The Ta_Mo + O_i defect complex in cubic molybdenum (Mo) [Im3̄m, cubic] (supercell with 108 lattice sites) was studied in PBEsol on rescaled r2SCAN geometries (remark: not checked against measurements; only an order of magnitude, with no vibrational entropy), where its log₁₀ K_pair at 100 °C (dilute-limit equilibrium ratio of pair concentration to the product of isolated-solute concentrations, all per host atom) equals 4.3 and its log₁₀ K_pair at 400 °C (dilute-limit equilibrium ratio of pair concentration to the product of isolated-solute concentrations, all per host atom) equals 2.7.